First-principles data

Q: What does PET-OMat-S (machine-learned potential) give for a neutral Al vacancy in InAlPSb (P3m1) (36-atom cell, from the pure elements)?
A: The E_f is 2.76 eV.

Q: What does SCAN give for a neutral Al-on-Zr antisite in C14 ZrAl2 (P63/mmc) (36-atom cell, Al-rich) (remark: doubtful: it includes the strain energy of another functional's geometry)?
A: The E_f is 0.45 eV.

Task: estimate the MACE-MPA-0 (machine-learned potential) result for a neutral Sc vacancy in L12 ScPt3 (Pm-3m) (32-atom cell, Pt-rich).
Answer: E_f 0.62 eV

Task: estimate the revPBE result for neutral interstitial Cu (Cu_i) in ordered ZnS0.5Se0.5 (P-4m2) (32-site supercell, all Δμ = 0 relative to the elemental phases) (remark: doubtful: it includes the strain energy of another functional's geometry).
Answer: E_f 3.20 eV

Task: estimate the PBEsol result for a neutral Cu vacancy (V_Cu) in Cu2O (Pn-3m) (supercell of 24 atoms, under oxygen-rich conditions).
Answer: E_f -0.10 eV

Task: estimate the PW91 result for a neutral O vacancy (V_O) (site 1 of 6) in MgZn5O6 (P3m1) (36-site supercell, all Δμ = 0 relative to the elemental phases).
Answer: E_f 4.12 eV

Task: estimate the r²SCAN result for a neutral O vacancy (V_O) (site 3 of 6) in Ba3HfTi2O9 (Pmm2) (30-site supercell, all Δμ = 0 relative to the elemental phases) (remark: doubtful: it includes the strain energy of another functional's geometry).
Answer: E_f 5.97 eV

Task: estimate the MACE-MPA-0 (machine-learned potential) result for a neutral N vacancy (V_N) (next to 1 Al and 3 Ga) in ordered Ga0.5Al0.5N (P3m1) (36-site supercell, all Δμ = 0 relative to the elemental phases).
Answer: E_f 3.69 eV